We ran GGA-PBEsol on a film with its surfaces parallel to the (100) planes of ordered Hf0.8Ti0.2C (about 7 Å thick ({310} on the underlying cubic axes), with Ge for the outermost C) and found that its DOS within ~0.2 eV of E_F is 0.390 states/eV per atom.
When PdBr3 [C2/m] is calculated with rVV10, the DOS within ~0.2 eV of E_F is 0.903 states/eV per atom.
When TiVInC(11-20) surface [P63mc] (7.6 Å film) is calculated with GGA-PBEsol, the DOS within ~0.2 eV of E_F is 0.684 states/eV per atom.
When AgZn4(101) surface [I4/mmm] (8.2 Å film) is calculated with vdW-DF, the DOS within ~0.2 eV of E_F is 0.369 states/eV per atom.
We ran DFT-LDA on ZrNi5Al4 [P4/mmm] and found that its DOS within ~0.2 eV of E_F is 0.581 states/eV per atom.
We ran HSEsol on Pt2Sn(100) surface [I4/mmm] (5.9 Å film) and found that its DOS within ~0.2 eV of E_F is 0.414 states/eV per atom.
We ran HISS+SOC on a film with its surfaces parallel to the (100) planes of LaPtAuSi2 (about 11 Å thick (on the ordered crystal's own axes), with Zn for the outermost Au) and found that its DOS within ~0.2 eV of E_F is 0.324 states/eV per atom.
We ran BEEF-vdW on Pt3Zn2(10-11) surface [R-3m] (9.7 Å film) and found that its DOS within ~0.2 eV of E_F is 0.582 states/eV per atom.
When ScFeSi [P4/nmm] is calculated with r²SCAN, the DOS within ~0.2 eV of E_F is 0.701 states/eV per atom, the Voigt–Reuss–Hill shear modulus is 71.23 GPa, the Hill-averaged Young's modulus is 179.6 GPa, the C11 is 255.7 GPa, the C12 is 82.53 GPa and the C13 is 69.70 GPa.
We ran r2SCAN+rVV10 on LaCrAs2(11-20) surface [R-3m] (8.0 Å film) and found that its DOS within ~0.2 eV of E_F is 0.305 states/eV per atom, its spin polarization near the Fermi level is 57.41 % and its highest spin moment of any atom is 3.374 μ_B.
We ran r2SCAN+rVV10 on Mn2Rh6B(111) surface [Fm-3m] (13.4 Å film) and found that its DOS within ~0.2 eV of E_F is 0.836 states/eV per atom, its spin polarization near the Fermi level is 22.07 % and its highest spin moment of any atom is 4.382 μ_B.
We ran r2SCAN+SOC on Ta2NbP(010) surface [Cmcm] (4.8 Å film) and found that its DOS within ~0.2 eV of E_F is 1.025 states/eV per atom.